Calculated properties

At the MACE-MPA-0 (machine-learned potential) level, MgMn6Sn6 (P6/mmm, no. 191) shows an atomic volume of 18.2 A^3/atom.
At the GGA-PBE level, Ni10Ga3Al3 (Pm, no. 6) shows a formation enthalpy of -0.47 eV/atom.